Simulation summary

According to LAK ΔSCF on r²SCAN geometries, a Ga atom (with a share of the trapped electrons; neighbours O at 1.86, 1.89 and 1.97 Å; nearest metal Zn at 2.49 Å; 1.37 Å from the defect) at an O vacancy (charge 0; the missing O was bonded to 1 In, 1 Ga and 1 Zn; nearest metals Ga at 1.4 Å, Zn at 1.8 Å, In at 2.2 Å, Zn at 3.0 Å and In at 3.5 Å) in InGaZnO₄ in a low-density amorphous state at 5.24 g/cm³ (remark: not checked against measurements; a learned potential made the glass) has a core-level Ga 2p binding-energy shift (relative to its element's mean in the defect-free film) of -0.61 eV.